{"formula": "near-interface oxygen vacancy in a-La2O3/a-SiO2", "case": "0.1 Å from interface 2 in a-SiO2, coordinated by 2 La and 1 Si", "xc": "HSE06", "remark": "one site in one model; shallow levels aren't counted; a nearby site is lower; a lower state of another sort isn't counted; includes a wider rearrangement of the stack", "thermodynamically stable charge state with EF at the valence band maximum of amorphous La2O3 [e]": 2, "equilibrium defect charge in the n-type limit, EF = EC of amorphous La2O3 [e]": 0.00}